With r2SCAN, we obtain for hexagonal Ba2Ca3Si7 (P-62m) a magnitude of the Ca quadrupole coupling constant of 0.357 MHz and a highest nuclear quadrupole resonance frequency of calcium of 0.072 MHz. Calculations on orthorhombic MgCu2Al5 (Immm) with r2SCAN yield a magnitude of the Cu quadrupole coupling constant of 9.81 MHz and a highest nuclear quadrupole resonance frequency of copper of 5.58 MHz.